First-principles data

tetragonal CsRbWO₄ in I-4 was studied in HSE06, where its formation energy equals -2.17 eV/atom.
tetragonal NbCoNi₂Al₄ in P4/mmm was studied in LAK (remark: doubtful: it includes the strain energy of another functional's geometry), where its formation energy equals -0.42 eV/atom.